compound; symmetry; case; theory; remark; result
tetragonal ordered Mg₀.₂Cd₀.₈O; I4/m; (001) facet, 4.6 Å film; MACE-MPA-0 (machine-learned potential); -; E_surf 0.6 J/m^2
monoclinic Br₆Na₃V; C2; neutral v_{Na} defect (site 2 of 3), 30-atom cell; r²SCAN; -; "mean outward relaxation of the nearest neighbours around the defect 0.028 Å; largest displacement of a host atom 0.081 Å"
tetragonal ordered In₀.₄Ga₀.₄Al₀.₂As; I4̄m2; (100) facet, 8.2 Å film; GGA-PBEsol; -; conduction band minimum below the vacuum level 4.1 eV
orthorhombic N₃Sr₃V; Cmcm; neutral Nᵢ defect, 28-atom cell; HISS; -; "calculated largest energy gap near the Fermi level 1.761 eV; calculated HOMO-LUMO energy gap ΔEHL 1.761 eV; total spin moment per cell 1 Bohr magnetons"
trigonal AsIn₄N₃; P3m1; (112̄0) facet, 3.7 Å film; r²SCAN; -; E_surf 0.7 J/m^2
monoclinic Ag₃GaIn₂Se₆; C2; Cd_{In} defect (site 1 of 3), 1 in 4; HSE; doubtful: it includes the strain energy of another functional's geometry; substitution energy E_sub 1.2 eV
BaNi3; R-3m; (11-20) surface, 6.1 Å film; HISS; -; "DOS near EF (about ±0.2 eV) 0.231 states/eV per atom; electron spin polarization in an energy window around EF 43.49 %; maximum site-projected spin moment 0.982 Bohr magnetons"
trigonal Al₂O₉SnSr₃; P3̄m1; -; HISS; doubtful: the average over energy may be far from the value at the Fermi level itself, and can even change the other way; DOS near EF (about ±0.4 eV) 0.431 states/eV per atom
triclinic Bi₃Ca₂Zn₂; P1̄; -; r²SCAN; doubtful: the average over energy may be far from the value at the Fermi level itself, and can even change the other way; DOS near EF (about ±0.4 eV) 0.113 states/eV per atom
orthorhombic Br₂ClHfK; Cmcm; -; GGA-PBEsol; doubtful: the cell and its end members may not have kept one structure; mixing enthalpy with respect to P63/mmc KHfCl₃ and P63/mmc KHfBr₃ -2.447 meV/atom
tetragonal Au₅LaY₄; P4/mmm; (110) facet, 5.0 Å film; r²SCAN; -; E_surf 1.0 J/m^2
monoclinic Mo₂N₃; Cm; neutral Cᵢ defect, 30-atom cell; r²SCAN; -; largest displacement of a host atom 0.596 Å
monoclinic Mo₇Pt₃W₂; Pm; -; GGA-PBEsol; -; DOS near EF (about ±0.4 eV) 0.825 states/eV per atom
monoclinic Pd₃Ta; P2₁/m; (100) facet, 9.5 Å film; HSE; -; DOS near EF (about ±0.2 eV) 0.414 states/eV per atom
orthorhombic AlAs₅BGa₃; Imm2; -; MACE-MPA-0+D3(BJ) (machine-learned potential); -; θD from elastic constants 314.3 K
orthorhombic Co₅NbRuW; Pmm2; neutral V_{Nb} defect, 32-atom cell; r²SCAN; -; DOS near EF (about ±0.4 eV) 1.050 states/eV per atom